DFT (r2SCAN) predicts that BaB2TeO6 (R-3) has a ΔE_f of -2.24 eV atom⁻¹.
DFT (r2SCAN) gives LaY3Co (C2/m) a net magnetization of 0.15 μB/atom.
r2SCAN shifted to the HSE06 gap gives LaAu2O4 (C2/c) a RI at 589 nm (almost normal to the bc plane) of 2.16, a principal refractive index at 589 nm (axis inclined 4° to c) of 2.75 and a RI at 589 nm (along b) of 2.93.
DFT (r2SCAN) gives Pd3Ag4 (C2/m) an optical absorption per unit volume of a small spherical particle in water between 400 and 700 nm of 22 μm²/μm³ and an optical absorption per unit volume of a small spherical particle in water between 700 and 1350 nm of 5.6 μm²/μm³.
r2SCAN shifted to the HSE06 gap predicts that NdV2O6(IO3) (Pbcm) has a static refractive index n(0) of 2.09, an electronic contribution to the dielectric constant of 4.36, a refractive index n (λ = 589 nm) of 2.16, a long-wavelength refractive-index anisotropy of 0.076, a 589 nm birefringence of 0.078 and an Abbe number (ν_d) of 22.
DFT (r2SCAN) predicts that the 121Sb Mössbauer effect in MgAuSb (F-43m) has a Sb isomer shift δ (vs. InSb) of 0.33 mm/s and a quadrupole coupling eQV_zz at the Sb site of 0.00 mm/s.
DFT (r2SCAN) predicts that VNiIr2 (P4/mmm) has an imaginary part of the dielectric constant due to interband transitions at 3 eV of 28 and an imaginary part of the dielectric constant due to interband transitions at 5 eV of 7.5.
DFT (r2SCAN) predicts that AgIn2Ga2 (Ibam) has a bulk resistivity times mean free path along the axis where the product is largest of 15.5 ×10⁻¹⁶ Ω m².